{"compound": "an O vacancy with added 2 F near the interface of SiO2 on Si0.75Ge0.25(001) strained to Si", "system": "0.4 Å into the amorphous SiO2 from interface 1", "method": "HSE06", "remark": "one site in one model; not checked against measurements", "binding energy (positive if bound) relative to 2 separate atoms of interstitial F 5.3 Å into the amorphous SiO2 (Fermi level at the VBM of Si0.75Ge0.25) [eV]": 4.39, "binding energy (positive if bound) relative to 2 separate atoms of interstitial F 5.3 Å into the amorphous SiO2 (Fermi level at mid-gap of Si0.75Ge0.25) [eV]": 3.48, "binding energy (positive if bound) relative to 2 separate atoms of interstitial F 5.3 Å into the amorphous SiO2 (Fermi level at the CBM of Si0.75Ge0.25) [eV]": 2.57}